Simulation summary

1. Nb$_{4}$GeC$_{2}$N (P-6m2): r2SCAN mean Bader charge (Nb) 1.58 e, mean Bader charge (Ge) -0.87 e, mean Bader charge (C) -1.90 e, mean Bader charge (N) -1.66 e
2. Cs$_{2}$GeB$_{4}$S$_{9}$ (C2): r2SCAN+rVV10 mean Bader charge (Cs) 0.86 e, mean Bader charge (Ge) 1.41 e, mean Bader charge (B) 1.71 e, mean Bader charge (S) -1.11 e
3. Ba2N2Te (C2/m): r2SCAN+rVV10 mean Bader charge (Ba) 1.39 e, mean Bader charge (N) -0.70 e, mean Bader charge (Te) -1.38 e
4. Ac5Mo2O12 (C2/m): r2SCAN+U mean Bader charge (Ac) 2.28 e, mean Bader charge (Mo) 2.44 e, mean Bader charge (O) -1.36 e
5. HgZnS$_{2}$ (Pna2$_{1}$): r2SCAN mean Bader charge (Hg) 0.61 e, mean Bader charge (Zn) 0.97 e, mean Bader charge (S) -0.79 e
6. Sr4SbAt5 (C2/m): r2SCAN+rVV10 mean Bader charge (Sr) 1.47 e, mean Bader charge (Sb) -2.00 e, mean Bader charge (At) -0.78 e
7. Nb6NiCu (I4/mmm): r2SCAN mean Bader charge (Nb) 0.31 e, mean Bader charge (Ni) -1.01 e, mean Bader charge (Cu) -0.82 e
8. TaNiAu2 (P4mm): r2SCAN mean Bader charge (Ta) 1.10 e, mean Bader charge (Ni) -0.32 e, mean Bader charge (Au) -0.39 e
9. Y4GeSeS2 (P2/m): r2SCAN mean Bader charge (Y) 1.75 e, mean Bader charge (Ge) -2.14 e, mean Bader charge (Se) -1.56 e, mean Bader charge (S) -1.65 e
10. Cs$_{2}$CuCdBr$_{6}$ (I4/mmm): r2SCAN+U+rVV10 mean Bader charge (Cs) 0.86 e, mean Bader charge (Cu) 0.82 e, mean Bader charge (Cd) 1.06 e, mean Bader charge (Br) -0.60 e
11. Ca$_{2}$CoSn$_{8}$ (P4/mmm): r2SCAN mean Bader charge (Ca) 1.33 e, mean Bader charge (Co) -0.33 e, mean Bader charge (Sn) -0.29 e
12. NaICl$_{6}$ (C2/c): r2SCAN+rVV10 mean Bader charge (Na) 0.90 e, mean Bader charge (I) 1.79 e, mean Bader charge (Cl) -0.45 e
13. Ag$_{2}$HgSnF$_{8}$ (P2/m): r2SCAN mean Bader charge (Ag) 0.84 e, mean Bader charge (Hg) 1.29 e, mean Bader charge (Sn) 2.82 e, mean Bader charge (F) -0.72 e
14. TlSr$_{3}$RhO$_{6}$ (R-3c): r2SCAN mean Bader charge (Tl) 1.33 e, mean Bader charge (Sr) 1.60 e, mean Bader charge (Rh) 1.26 e, mean Bader charge (O) -1.23 e
15. KLiCeBr$_{6}$ (P-31c): r2SCAN+rVV10 mean Bader charge (K) 0.86 e, mean Bader charge (Li) 0.91 e, mean Bader charge (Ce) 2.06 e, mean Bader charge (Br) -0.64 e
16. AsPSe$_{3}$ (Ima2): r2SCAN+rVV10 mean Bader charge (As) 0.58 e, mean Bader charge (P) 0.37 e, mean Bader charge (Se) -0.32 e
17. Sr$_{4}$ScTi$_{3}$O$_{12}$ (Im-3m): r2SCAN mean Bader charge (Sr) 1.64 e, mean Bader charge (Sc) 2.07 e, mean Bader charge (Ti) 2.34 e, mean Bader charge (O) -1.30 e
18. C$_{12}$H$_{10}$Cl$_{2}$HgN$_{4}$ (P-1): r2SCAN+rVV10 mean Bader charge (Hg) 0.90 e, mean Bader charge (C) 0.18 e, mean Bader charge (N) -0.72 e, mean Bader charge (H) 0.09 e, mean Bader charge (Cl) -0.53 e
19. La$_{21}$Fe$_{8}$C$_{12}$Sb$_{7}$ (Fm-3m): r2SCAN mean Bader charge (La) 1.35 e, mean Bader charge (Fe) 0.34 e, mean Bader charge (C) -1.63 e, mean Bader charge (Sb) -1.64 e
20. Zr$_{2}$Pd$_{4}$Cu$_{3}$ (C2/m): r2SCAN mean Bader charge (Zr) 1.72 e, mean Bader charge (Pd) -0.72 e, mean Bader charge (Cu) -0.19 e
21. NbMo$_{3}$ (P4/mmm): r2SCAN mean Bader charge (Nb) 0.66 e, mean Bader charge (Mo) -0.22 e
22. C$_{12}$H$_{8}$Cl$_{2}$N$_{2}$O$_{5}$ (Cc): r2SCAN+rVV10 mean Bader charge (C) 0.53 e, mean Bader charge (H) 0.36 e, mean Bader charge (O) -1.21 e, mean Bader charge (N) -1.35 e, mean Bader charge (Cl) -0.24 e
23. Sc$_{3}$Ru$_{3}$GeSi$_{2}$ (P-62m): r2SCAN mean Bader charge (Sc) 1.58 e, mean Bader charge (Ru) -0.87 e, mean Bader charge (Ge) -0.18 e, mean Bader charge (Si) -0.98 e
24. SrBi (C2/m): r2SCAN+rVV10 mean Bader charge (Sr) 1.35 e, mean Bader charge (Bi) -1.35 e